Calculated properties

Task: estimate the HSE06 result for Zr on La's site in cubic La2O3 (Ia-3) (on the 8a site with 6 O neighbours at a mean 2.45 Å) (remark: this charge state isn't settled).
Answer: nearest-neighbour Zr–O distance, charge state +1 2.16 Å, displacement of Zr from the lattice site in charge state +1 0.00 Å, nearest-neighbour Zr–O distance, charge state -1 2.12 Å and displacement of Zr from the lattice site in charge state -1 0.37 Å